Simulation summary

* aluminum interfacial diffusion at the coincidence-lattice interface of Cu(111) against Ti(0001), matched at 4:3 surface cells, rotated by 30°, Ti strained by -0.6% and -0.6%: DFT (r2SCAN) (remark: this method missed its lab check; an idealized interface) migration energy of the Al–vacancy pair on Cu sites along [-101] 0.93 eV, migration energy of the Al–vacancy pair on Cu sites along [1-21] 0.93 eV